DFT results

[PBE] WMoSi4 (space group C2/m), (100)-oriented surface, 3.9 Å thick: N(E) within ~0.2 eV of EF = 1.128 states/eV per atom
[r2SCAN] KAu4Sn2 (space group I4/mcm): calculated electronic band gap = 0.0 eV
[PET-OMat-S (machine-learned potential)] AgI (space group I-4m2), neutral lithium interstitial (Li(i)), 32-atom supercell at +3% equibiaxial strain parallel to (001), Ag-rich growth conditions: ΔEf = -0.7 eV
[PBE] YTaC2 (space group R-3m): a-axis lattice constant = 3.302 Å, cell length c = 16.77 Å
[PBE] Nb2CN (space group P3m1), (11-20) surface, 9.9 Å film: N(E) within ~0.2 eV of EF = 0.563 states/eV per atom
[PBE] CrTaO4 (space group Cmmm): N(E) within ~0.2 eV of EF = 0.061 states/eV per atom, spin polarization near the Fermi level = 99.69 %, maximum local spin moment = 3.009 Bohr magnetons
[PBE] Lu4Ag2LiCuS8 (space group Cm) (remark: doubtful: it includes the strain energy of another functional's geometry): enthalpy of mixing ΔH_mix from the Pm end members Lu2AgCuS4 and Lu2AgLiS4 = 3.174 meV per atom
[PBE] Si2GeSn (space group Pmm2), V substituting for Si (next to 2 Si and 2 Sn), under -2.4% of biaxial strain in the (001) plane ({001} on the underlying tetragonal axes), 1 in 16: a-axis lattice constant = 3.997 Å, lattice constant b = 4.023 Å, cell length c = 6.026 Å, average of the 4 shortest interatomic distances from the doping site = 2.543 Å, relative variation of the volume per atom = 0.950 %
[PBEsol] L12 Fe3Pt (space group Pm-3m), (111)-oriented surface, 6.4 Å thick: average nearest-neighbor distance = 2.570 Å, separation of the film's two opposite outermost atomic planes = 4.291 Å, minimum interatomic distance = 2.552 Å
[MACE-MPA-0 (machine-learned potential)] CdZnAl2Ga2O8 (space group Imm2): shear modulus (VRH average) = 68.17 GPa, Hill-averaged Young's modulus = 179.7 GPa, largest normal-mode wavenumber at the simulation cell's Brillouin-zone center = 737.0 cm-1, enthalpy of mixing ΔH_mix from the F-43m end members CdZnGa4O8 and CdZnAl4O8 = 6.257 meV per atom, Poisson's ratio (Voigt–Reuss–Hill average) = 0.318, longitudinal wave velocity of the polycrystalline aggregate = 6.833 km s⁻¹
[LDA] HfSeTe (space group P3m1), sheet, 2 layers (remark: doubtful): vacuum work function = 5.1 eV
[PBEsol] β-Si3N4 (space group P63/m), oxygen dopant on a nitrogen site (ON) (site 1 of 2), 1/16 substitution: calculated HOMO-LUMO energy gap ΔEHL = 0.000 eV
[PBEsol] B2 TiOs, (110)-oriented surface, 13.0 Å thick: vacuum work function = 4.8 eV
[PBEsol] Hf3CN2 (space group P-3m1), boron dopant on a nitrogen site (BN), x_B = 25%: a-axis lattice constant = 3.232 Å, cell length c = 7.960 Å, average of the 6 shortest interatomic distances from the doping site = 2.343 Å, relative variation of the volume per atom = 3.129 %
[AM05] Nb2WCN2 (space group Amm2), bismuth dopant on a niobium site (BiNb) (next to 2 C and 4 N), 1/10 substitution: N(E) within ~0.4 eV of EF = 0.179 states/eV per atom
[LDA] BaCO3 (space group Pnma), (001)-oriented surface, 17.7 Å thick: ionization potential = 4.4 eV